Calculated properties

We ran harmonic transition-state theory on rev-vdW-DF2 on the reaction Mo((CH3)3CN)2(N(CH3)2)2* → Mo((CH3)3CN)(N(CH3)2)2* + (CH3)3CN* on Mo(110) precovered with 9.1 NH per nm² (1.75 nm² cell) (remark: this method missed its lab check on clean surfaces' barriers; it may split as it lands; the layer rearranges into a higher form than its reference, and a lower one may exist; may be too fast, as any rise to the separated fragments isn't counted) and found that its log10 of the forward rate constant in s⁻¹ (200 °C) is -9.2, its log10 of the forward rate constant in s⁻¹ (300 °C) is -6.6 and its log10 of the forward rate constant in s⁻¹ (400 °C) is -4.8.

We ran harmonic transition-state theory on r2SCAN+rVV10//rev-vdW-DF2 on CH2CHC(C)O* → CHCHC(C)O* + H* on Ru(10-15) (remark: the same calculation in rev-vdW-DF2 missed its lab check on barriers) and found that its log10 of the forward rate constant in s⁻¹ (200 °C) is 4.1, its log10 of the forward rate constant in s⁻¹ (300 °C) is 5.7, its log10 of the forward rate constant in s⁻¹ (400 °C) is 6.8 and its log10 of the backward rate constant in s⁻¹ (300 °C, per site at unit coverages) is 4.3.

When the reaction CCCC* → 2 C2* on Al-terminated γ-TiAl(110) is calculated with harmonic transition-state theory on rev-vdW-DF2 (remark: this method missed its lab check on barriers), the log10 of the forward rate constant in s⁻¹ (200 °C) is 5.4, the log10 of the forward rate constant in s⁻¹ (300 °C) is 6.8, the log10 of the forward rate constant in s⁻¹ (400 °C) is 7.8 and the log10 of the backward rate constant in s⁻¹ (300 °C, per site at unit coverages) is 7.1.

When the reaction H2O* + F* → HF* + OH* on Co(0001) is calculated with harmonic transition-state theory on optB88-vdW//rev-vdW-DF2 (remark: the same calculation in rev-vdW-DF2 missed its lab check on barriers), the log10 of the forward rate constant in s⁻¹ (200 °C, per site at unit coverages) is 10.5, the log10 of the forward rate constant in s⁻¹ (300 °C, per site at unit coverages) is 10.7, the log10 of the forward rate constant in s⁻¹ (400 °C, per site at unit coverages) is 10.8 and the log10 of the backward rate constant in s⁻¹ (300 °C, per site at unit coverages) is 11.7.

When the decomposition of chemisorbed or physisorbed NH3 to surface-bound NH2 and H on Co/Si-terminated CoSi2(110) is calculated with harmonic transition-state theory on RPBE//rev-vdW-DF2, the log10 of the forward rate constant in s⁻¹ (200 °C) is 1.1, the log10 of the forward rate constant in s⁻¹ (300 °C) is 3.0, the log10 of the forward rate constant in s⁻¹ (400 °C) is 4.4, the log10 of the backward rate constant in s⁻¹ (300 °C, per site at unit coverages) is 2.3 and the log10 of the reaction probability per collision from the gas (300 °C) is -7.5.

We ran harmonic transition-state theory on RPBE//rev-vdW-DF2 on surface decomposition of CH3CH2CH3* to CH3CHCH3* + H* on the Si termination of TiSi2(111) in the C54 phase (remark: the reactant is unbound in this method, so this means little) and found that its log10 of the forward rate constant in s⁻¹ (200 °C) is -6.7, its log10 of the forward rate constant in s⁻¹ (300 °C) is -3.6 and its log10 of the forward rate constant in s⁻¹ (400 °C) is -1.3.

When SiH2OH(ads) → SiHOH(ads) + H(ads) on hexagonal MoSi2(10-11) (Si termination) is calculated with harmonic transition-state theory on rev-vdW-DF2 (remark: this method missed its lab check on barriers; the surface itself rearranges; no saddle was found on the path), the log10 of the forward rate constant in s⁻¹ (200 °C) is 11.9, the log10 of the forward rate constant in s⁻¹ (300 °C) is 12.4 and the log10 of the forward rate constant in s⁻¹ (400 °C) is 12.7.

When Mo(NH)I3* dissociation to Mo(NH)I2* and I* on the Mo/N termination of β-Mo2N(001) is calculated with harmonic transition-state theory on r2SCAN+rVV10//rev-vdW-DF2 (remark: the same calculation in rev-vdW-DF2 missed its lab check on barriers; the program warned about an electronic state), the log10 of the forward rate constant in s⁻¹ (200 °C) is 12.5, the log10 of the forward rate constant in s⁻¹ (300 °C) is 12.4, the log10 of the forward rate constant in s⁻¹ (400 °C) is 12.4 and the log10 of the backward rate constant in s⁻¹ (300 °C, per site at unit coverages) is 5.9.

We ran harmonic transition-state theory on rev-vdW-DF2 on the reaction step Ta(CH3O)2(NH3)(ad) → Ta(CH3OH)(CH3O)(NH2)(ad) over ε-TaN(10-11) with nitrogen termination (remark: this method missed its lab check on barriers) and found that its log10 of the forward rate constant in s⁻¹ (200 °C) is 0.8, its log10 of the forward rate constant in s⁻¹ (300 °C) is 2.8, its log10 of the forward rate constant in s⁻¹ (400 °C) is 4.3 and its log10 of the backward rate constant in s⁻¹ (300 °C) is 6.4.

When Al(CH3CH(CH2)CH3)3 + RhCl(CO)2 → Al(CH3CH(CH2)CH3)3Cl + Rh(CO)2 (all species adsorbed, RhAl(110), Al/Rh termination) is calculated with harmonic transition-state theory on rev-vdW-DF2 (remark: this method missed its lab check on barriers; only an estimate, as no saddle converged), the log10 of the forward rate constant in s⁻¹ (200 °C, per site at unit coverages) is -0.9, the log10 of the forward rate constant in s⁻¹ (300 °C, per site at unit coverages) is 1.6, the log10 of the forward rate constant in s⁻¹ (400 °C, per site at unit coverages) is 3.4 and the log10 of the backward rate constant in s⁻¹ (300 °C, per site at unit coverages) is -1.7.

We ran harmonic transition-state theory on RPBE//rev-vdW-DF2 on CH3CH2CH2C* → CH3CH2CHC* + H* on Ir(111) and found that its log10 of the forward rate constant in s⁻¹ (200 °C) is 3.5, its log10 of the forward rate constant in s⁻¹ (300 °C) is 5.1, its log10 of the forward rate constant in s⁻¹ (400 °C) is 6.3 and its log10 of the backward rate constant in s⁻¹ (300 °C, per site at unit coverages) is 7.1.

When *SiH3N(CH3)2 → *N(CH3)2 + *SiH3 on the Si-terminated (111) facet of NiSi2 is calculated with harmonic transition-state theory on rev-vdW-DF2 (remark: this method missed its lab check on barriers; only an estimate, as no saddle converged), the log10 of the forward rate constant in s⁻¹ (200 °C) is 9.1, the log10 of the forward rate constant in s⁻¹ (300 °C) is 9.7, the log10 of the forward rate constant in s⁻¹ (400 °C) is 10.1, the log10 of the backward rate constant in s⁻¹ (300 °C, per site at unit coverages) is 3.4 and the log10 of the reaction probability per collision from the gas (300 °C) is -1.0.